Task: estimate the r2SCAN meta-GGA result for Be4Si3CN8 in C2.
Answer: a 8.741 angstrom, lattice constant b 6.734 angstrom, unit-cell edge length c 5.602 angstrom, ρ<sub>calc</sub> 3.143 g cm⁻³, mean NN distance 1.636 angstrom and angle β between the conventional lattice vectors a and c 128.5 deg